formula, space group, case, theory, remark, result
monoclinic PdAu₄Sn, C2/m, -, HSE, -, calculated E_g 0.0 eV
half-Heusler ErAuSn, F4̄3m, 119Sn Mössbauer resonance, r²SCAN, -, "δ_IS (Sn, rel. to CaSnO₃ or SnO₂) 1.70 mm/s; QS(Sn) 0.00 mm/s"
monoclinic LaNiC₂, Cc, -, r²SCAN, -, ε_2 at 3 eV excluding the intraband (Drude) term 11; ε_2 at 5 eV excluding the intraband (Drude) term 5.3
tetragonal Sc₂MgIr, P4/mmm, -, r²SCAN, -, enthalpy of formation -0.6 eV per atom
monoclinic LiGaI₄, P2₁/c, -, r²SCAN+rVV10, -, electron effective mass perpendicular to the bc plane 1.1 m_e; electron mass parallel to the b-axis 1.5 m_e; electron effective mass along [001] 2.0 m_e
cubic Nb₃Cu₃C, Fd3̄m, -, r²SCAN, -, ⟨V_Bader⟩(Nb) 14.3 Å³; ⟨V_Bader⟩(Cu) 13.9 Å³; ⟨V_Bader⟩(C) 10.9 Å³
hexagonal SrMg₃Zn₂, P6/mmm, -, r²SCAN, "metallic, and in good metals electrons carry most of the heat", bulk-to-shear modulus ratio 1.69; longitudinal wave speed c_L 4.58 km s⁻¹; sound velocity v_T (shear mode) 2.64 km s⁻¹; average sound velocity 2.93 km s⁻¹; Debye characteristic temperature 304 K; minimum lattice thermal conductivity κ_min 0.67 W/mK
Ca2Au3Al4Sn, P-4m2, -, r²SCAN, -, ⟨V_Bader⟩(Ca) 14.6 Å³; ⟨V_Bader⟩(Au) 35.9 Å³; ⟨V_Bader⟩(Al) 10.5 Å³; ⟨V_Bader⟩(Sn) 29.8 Å³
monoclinic Ca₂MgScS₄, P2/m, -, r²SCAN, -, enthalpy of formation -2.1 eV per atom
tetragonal BaSrFe₂O₆, P4/mmm, -, HSE, -, calculated band gap in one spin channel 1.89 eV
orthorhombic Y₃Ni₂Si₃, Cmcm, -, r²SCAN, -, ⟨q_Bader⟩(Y) 1.63 e; ⟨q_Bader⟩(Ni) -0.82 e; ⟨q_Bader⟩(Si) -1.08 e
rhombohedral SrMg₂Ni₉, R3̄m, -, r²SCAN, -, 4d-projected local density of states at the Fermi level per eV per strontium atom 0.26; 3d-projected local density of states at the Fermi level per eV per nickel atom 0.85